compound, system, method, remark, result
hydrogen transfer from adsorbed CH2OH to the N-terminated ε-TaN(10-11) surface to form adsorbed HCHO, -, r2SCAN+rVV10//rev-vdW-DF2, the same calculation in rev-vdW-DF2 missed its lab check, forward activation barrier from the adsorbed reactant 0.40 eV
Pt(CH2CHCH2)2* → Pt(CH2CHCH2)(CH2CHCH)* + H* on Si-terminated PtSi(011) (b < a < c) with 17.7 Pt nm⁻² preadsorbed, A = 1.58 nm², optB88-vdW//rev-vdW-DF2, the same calculation in rev-vdW-DF2 missed its lab check on clean surfaces' barriers; the surface itself rearranges; DFT didn't follow the whole path, forward activation barrier from the adsorbed reactant 1.41 eV
reaction MoBr* → Mo* + Br* on Si-terminated Mo3Si(110) precovered with 14.8 Si per nm², A = 1.35 nm², rev-vdW-DF2, "this method missed its lab check on clean surfaces' barriers; the surface itself rearranges; the layer has a lower arrangement that the search missed; the layer rearranges into a higher form than its reference, and a lower one may exist; the top lies below the separated reactants or products", forward activation barrier from the adsorbed reactant 0.77 eV; reverse activation energy relative to the separately adsorbed products -0.06 eV
reaction Ni(Me-amd)2* → Ni(CH3NC(CH3)NCH2)(Me-amd)* + H* on Ni/Si-terminated NiSi(111) precovered with 2.6 N(CH3)2 per nm², "1.54 nm² cell, Me-amd: N,N'-dimethylacetamidinate", optB88-vdW//rev-vdW-DF2, "the same calculation in rev-vdW-DF2 missed its lab check on clean surfaces' barriers; the surface itself rearranges; a bond is so stretched that an adsorbate may be little more than its pieces; the layer rearranges into a higher form than its reference, and a lower one may exist; only an estimate, as no saddle converged", forward activation barrier from the adsorbed reactant 1.37 eV